DFT results

Formula  Symmetry  Case  Method  Result
trigonal CdZnS2  P3m1  -  r2SCAN  theoretical smallest direct gap 1.769 eV
rhombohedral CaCu4P2  R-3m  -  MACE-MPA-0 (machine-learned potential)  volume 14.9 Å³ per atom
cubic Li2RhIn  F-43m  in the unit cell of Li2AgIn  r2SCAN  density of states within about 0.2 eV of the Fermi level 0.385 states/eV per atom; mean Fermi velocity 7.122 10⁵ m/s; Drude plasma energy (mean over directions) 5.611 eV; resistivity times mean free path, ρλ (mean over directions) 12.04 10⁻¹⁶ Ω m²
hexagonal CaYB4  P6/mmm  in the unit cell of CaScB4  rev-vdW-DF2  density of states within about 0.2 eV of the Fermi level 0.272 states/eV per atom